[ωB97X-D3(BJ)] gas-phase ligand exchange between RhH2F4 and BH3 to form RhH3F3 and BH2F: new B–F bond length in the second product = 1.32 Å, second-product Mayer bond order for the newly created B–F bond = 1.21, B Hirshfeld charge (product 2) = 0.26 e